Crystal  Symmetry  Case  Functional  Remark  C<sub>Q</sub>(⁷³Ge) [MHz]  Voronoi spin population of the atom [electrons]
α-quartz SiO2  P3221  Ge on Si's site next to a vacancy of O, charge +1, spin 1/2, about C1 symmetry, nucleus: Ge with 3 O at 1.75 Å, part of the defect and with the most spin  DD-PBE0 on HSE06 geometries  this charge is never the stable one  15.8  0.667
argutite (germanium dioxide)  -  V<sub>Ge</sub>, charge -3, spin 1/2, about C1 symmetry, nucleus: Ge with 6 O at 1.86 to 1.92 Å, 1.92 Å from the atom with the most spin  r²SCAN on HSE06 geometries  -  11.6  -0.009
alpha-alumina  #167  nearest-neighbor Ge<sub>Al</sub>–V<sub>Al</sub> pair, charge 0, spin 1, about C1 symmetry, nucleus: Ge with 6 O at 1.84 to 1.95 Å, part of the defect, 3.81 Å from the atom with the most spin  DD-PBE0 on HSE06 geometries  the ground state is unsure  -8.24  0.000
4H-silicon carbide  -  nearest-neighbor Ge<sub>Si</sub>–V<sub>C</sub> pair, 4H polytype, charge -1, spin 1/2, on the hexagonal site of C and the hexagonal site of Si, about C1 symmetry, nucleus: Ge with 3 C at 1.99 to 2.02 Å, part of the defect, 2.97 Å from the atom with the most spin  DD-PBE0 on HSE06 geometries  -  41.2  0.083
β-silicon nitride  -  nearest-neighbor Ge<sub>Si</sub>–V<sub>Si</sub> pair, charge -1, spin 1/2, about C1 symmetry, nucleus: Ge with 4 N at 1.80 to 1.87 Å, part of the defect, 3.73 Å from the atom with the most spin  r²SCAN on HSE06 geometries  -  -41.2  0.000
wurtzite AlN  P63mc  Ge on Al's site, charge 0, spin 1/2, about Cs symmetry, nucleus: Ge with 4 N at 1.97 to 2.00 Å, part of the defect and with the most spin  r²SCAN on HSE06 geometries  this charge is never the stable one  15.9  0.270